Calculated properties

According to rev-vdW-DF2, Al(CH3)2Cl on Al/Ni-terminated NiAl(110) in the presence of preadsorbed PF3 (3.2 × 10¹⁴ cm⁻²) (surface cell area 0.94 nm²) (remark: it may split as it lands) has a shortest interfacial Al–Ni bond, adsorbate Al to surface Ni of 2.55 Å, a shortest interfacial Cl–Al bond, adsorbate Cl to surface Al of 2.41 Å, a max. Al-C bond length (adsorbate) of 1.97 Å and an intra-adsorbate Al–Cl bond length of 2.39 Å.